DFT results

rev-vdW-DF2 predicts that an adlayer of CH3C on the Si-terminated (110) surface of Mo5Si3 (1.01 nm² cell) (remark: not checked against measurements) has a mean reaction energy per adsorbate for forming the adlayer from CH4(g) and H2(g), at 9.9 nm⁻² of 2.18 eV.

HSE06 on r2SCAN geometries gives an In atom (neighbours O at 2.06, 2.11, 2.11, 2.17 and 2.20 Å; H at 2.06 Å; nearest metal Zn at 3.17 Å; 2.06 Å from the defect) at interstitial H (charge 0; as H on metal; nearest metals Zn at 1.7 Å, In at 2.1 Å, Ga at 2.7 Å, Zn at 2.8 Å and Ga at 3.0 Å) in a-InGaZnO4 (cooling rate 270 K/ps) (remark: a learned potential made the glass; the structure isn't a minimum in HSE06; this form is never the stable one in HSE06) a Ns↑ − Ns↓ in the atom's PAW sphere of -0.011 electrons, a p-orbital spin population in the atom's PAW sphere of -0.003 electrons and an on-site d spin population (PAW sphere) of 0.020 electrons.

B2GP-PLYP-D3(BJ)//ωB97X-D3(BJ) predicts that the gas-phase dissociation MoCp2Cl2 → MoCp2Cl + Cl (remark: not checked against measurements) has a ΔE_diss(0 K) of 3.07 eV.

transition-state theory with Eckart tunneling on ωB97M-V//ωB97X-D3(BJ) predicts that the gas-phase reaction HF + Si(OCH3)(OSiH3)3 → Si(OH)(OSiH3)3 + CH3F (second reactant: a molecular model of a methoxy group; surface modeled: silica) (remark: not checked against measurements) has a log₁₀ reaction probability per collision (100 °C, high-pressure limit) of -40.2, a log₁₀ reaction probability per collision (200 °C, high-pressure limit) of -32.6, a log₁₀ reaction probability per collision (300 °C, high-pressure limit) of -27.7 and a log₁₀ reaction probability per collision (400 °C, high-pressure limit) of -24.2.